{"compound": "Nb2Co4Al3", "space_group": "P-3m1", "method": "DFT (LDA)", "remark": "doubtful", "V/N [Å³ per atom]": 12.6}